Calculated properties

compound	case	theory	remark	segregation energy from substitutional solution in bulk molybdenum (negative when the solute is bound) [eV]
Nb at the Σ19 (116)[1-10] symmetric tilt grain boundary in bcc Mo	substituting for Mo 1.1 Å from the boundary plane, one solute atom per 0.61 nm²	r2SCAN	this method missed its lab check	-0.01